the gas-phase dissociation SiF3(OSiMe3)⁺ → SiF3⁺ + OSiMe3 was studied in ωB97M-V//ωB97X-D3(BJ) (remark: not checked against measurements), where its dissociation energy at 0 K equals 5.54 eV.

the reaction 1/2 [NiCl2]2(g) + 3/2 SiH4(g) → NiSi(s) + 1/2 SiCl4(g) + 3 H2(g) was studied in r²SCAN+rVV10//rev-vdW-DF2 (remark: this method missed its lab check, putting depositions too far uphill), where its reaction energy (electronic) equals -3.33 eV, its reaction free energy ΔG(T = 200 °C, pi = 1 bar for each gas) equals -3.88 eV, its reaction free energy ΔG(T = 300 °C, pi = 1 bar for each gas) equals -3.98 eV and its reaction free energy ΔG(T = 400 °C, pi = 1 bar for each gas) equals -4.08 eV.

Within ωB97M-V/SMD//B3LYP-D4, the TS2 structure on the Si–Ge cleavage pathway of Si(GeH3)(OH)2-GeH3 (a molecular model of SiGe) reacting with HF in water (3 further explicit waters, etchant at 1 mol/L, associative path; at this point: Si-Ge breaks) (remark: the vibrations don't confirm a saddle) is found to have a Si-Ge Wiberg bond order (bond to the leaving group) of 0.21, an IAO atomic charge at the Si centre of 1.53 e and an IAO charge q(Ge) of the leaving atom of -0.36 e.

an MFM capacitor at 0 V (ferroelectric: tetragonal P4mm PbZr0.5Ti0.5O3 (001), both electrodes: Pt (001)) (17 cation planes thick, ending in PbO, ordered alloy, fcc Pt strained to fit the film, abrupt single-domain model, planes counted from the interface that the polarization points away from) was studied in r²SCAN+rVV10 (remark: not checked against measurements), where its out-of-plane polar offset Δz(cation–anion) at cation plane 7 equals 0.46 Å, its out-of-plane polar offset Δz(cation–anion) at cation plane 8 equals 0.35 Å, its out-of-plane polar offset Δz(cation–anion) at cation plane 9 equals 0.47 Å, its out-of-plane polar offset Δz(cation–anion) at cation plane 10 equals 0.35 Å, its out-of-plane polar offset Δz(cation–anion) at cation plane 11 equals 0.47 Å and its out-of-plane polar offset Δz(cation–anion) at cation plane 12 equals 0.35 Å.

Within a collision-limit estimate on CCSD(T)//PBE0-D3(BJ), the gas-phase reaction SiF3(OiPr) → SiF3 + OiPr (remark: not checked against measurements) is found to have a maximum possible log10 k∞ at 200 °C, k∞ in s⁻¹ of -40.5, a maximum possible log10 k∞ at 300 °C, k∞ in s⁻¹ of -30.0 and a maximum possible log10 k∞ at 400 °C, k∞ in s⁻¹ of -22.7.

An In atom (bonded to 5 O; 3.42 Å from the defect) at an O vacancy (charge 0; the missing O was bonded to 1 In and 2 Ga; nearest metals In at 1.6 Å, Ga at 1.7 Å, Ga at 2.9 Å, In at 3.1 Å and Zn at 3.4 Å) in amorphous mixed oxide of indium, gallium and zinc in the atomic proportions 1:2:1 was studied in r2SCAN (remark: not checked against measurements; a learned potential made the glass; includes a lasting rearrangement of the glass; with the core hole its sign may differ), where its initial-state indium 1s core-electron binding energy minus its mean value in the film without defects equals 0.15 eV and its In 1s BE shift (initial state only, same atom, defective minus pristine) equals -0.14 eV.

Within r²SCAN on HSE06 geometries, P on N's site in wurtzite AlN (P63mc) (charge +3, spin 1/2, about C1 symmetry, nucleus: P with 1 N at 1.78 Å and 4 Al at 2.22 to 2.51 Å, part of the defect and with the most spin) (remark: a lower, rearranged state exists; the isotropic part lacks core polarization) is found to have an A_iso(³¹P) of 172 MHz and a ³¹P anisotropic hyperfine coupling constant b (A∥ = a + 2b) of 205 MHz.

Within r2SCAN, an In atom (bonded to 5 O; 3.50 Å from the defect) at an O vacancy holding one H (charge +1; as H on metal; the missing O was bonded to 1 In and 2 Ga; nearest metals Ga at 2.1 Å, In at 2.3 Å, Ga at 2.7 Å, Ga at 3.3 Å and In at 3.5 Å) in non-crystalline In-Ga oxide of metal composition In:Ga = 3:1 (remark: not checked against measurements; a learned potential made the glass; without the cell's charged background, about 0.2 eV higher per unit of positive charge; with the core hole its sign may differ) is found to have an initial-state indium 1s core-electron binding energy minus its mean value in the film without defects of 0.01 eV and an In 1s BE shift (initial state only, same atom, defective minus pristine) of 0.03 eV.